Simulation summary

compound & symmetry & system & functional & result \\
\hline
La$_{3}$Y$_{13}$O$_{24}$ & C2 & T = 300 K & r²SCAN & cubic forces at classical thermal displacements percent of harmonic 15; four phonon percent of heat carrying phonons scattering 2; tunnelling percent of conductivity 8 \\
orthorhombic magnesium germanium nitride & Pna2$_{1}$ & positive charge carriers (holes) & HSE06+SOC & highest power factor over relaxation time (with a coefficient of at least 100 microvolt per K, 300 K) 7.8 ×10¹⁰ W/(m K² s) \\